PBEsol predicts that Zr4HF3 (I-42m) has a density of states within about 0.4 eV of the Fermi level of 0.617 states/eV per atom.

HSE06 gives a neutral Zn-on-Hf antisite in Hf2CuZn6 (P-3m1) (27-atom cell) a density of states within about 0.4 eV of the Fermi level of 0.425 states/eV per atom.

r²SCAN+rVV10 predicts that substitutional iron on the nickel site (Fe_Ni) in PdNiGe (No. 129) (Fe doping level: 12.5%) has a density of states within about 0.4 eV of the Fermi level of 0.338 states/eV per atom.

SCAN+rVV10 predicts that substitutional silicon on the aluminum site (Si_Al) in TaCo2Al (No. 225) (1 out of 8) has a density of states within about 0.4 eV of the Fermi level of 0.176 states/eV per atom, a spin polarisation near the Fermi level of 98.84 %, a net spin moment of the cell of 17 μB and a largest spin moment on one atom of 1.212 μB.

r²SCAN+D3(BJ) predicts that neutral hydrogen in an interstitial position (H_i) in PdF5 (No. 15) (36-atom host supercell) has a density of states within about 0.4 eV of the Fermi level of 0.753 states/eV per atom.

HSE06+D3(BJ) gives substitutional selenium on the sulfur site (Se_S) (site 6 of 8) in ordered TaW0.5Mo0.5S4 (No. 156) (1 out of 32) (remark: doubtful: the cells may differ in a second way, such as a distortion that only some of them made, so their differences needn't come from the stated change) a density of states within about 0.4 eV of the Fermi level of 0.252 states/eV per atom.

AM05 gives A15 W3Si (No. 223) a density of states within about 0.4 eV of the Fermi level of 0.430 states/eV per atom.

HSE12s predicts that a neutral molybdenum monovacancy (V_Mo) in Zr2MoN3 (No. 12) (36-atom host supercell) has a density of states within about 0.4 eV of the Fermi level of 0.251 states/eV per atom.

rVV10 gives neutral antisite vanadium on the hafnium sublattice in HfVS4 (No. 164) (36-atom host supercell) a density of states within about 0.4 eV of the Fermi level of 0.528 states/eV per atom, a spin polarisation near the Fermi level of 83.16 %, a net spin moment of the cell of 7.179 μB and a largest spin moment on one atom of 1.129 μB.

TM gives Pd6Ni2AgSn3 (No. 12) (remark: doubtful: the average over energy may be far from the value at the Fermi level itself, and can even change the other way) a density of states within about 0.4 eV of the Fermi level of 0.361 states/eV per atom.

PBEsol gives substitutional gold on the platinum site (Au_Pt) in Mg2LaPt2 (No. 139) (1 out of 10) a density of states within about 0.4 eV of the Fermi level of 0.483 states/eV per atom.

r²SCAN+rVV10 gives Ni6Zn2Ge (No. 189) a density of states within about 0.4 eV of the Fermi level of 0.835 states/eV per atom.

HSE06 predicts that a neutral copper monovacancy (V_Cu) (next to 10 Cu and 2 Si) in Cu7Si (No. 225) (32-atom host supercell) has a density of states within about 0.4 eV of the Fermi level of 0.203 states/eV per atom.

HSE06 gives Ba2Rh5Ge4 (No. 69) a density of states within about 0.4 eV of the Fermi level of 0.343 states/eV per atom.

HSE06 predicts that Cm3CdO4 (No. 221) (remark: not the ground state; doubtful) has a density of states within about 0.4 eV of the Fermi level of 0.299 states/eV per atom and a spin polarisation near the Fermi level of -9.76 %.

PBEsol gives SrPt3Ga2 (No. 191) a density of states within about 0.4 eV of the Fermi level of 0.298 states/eV per atom.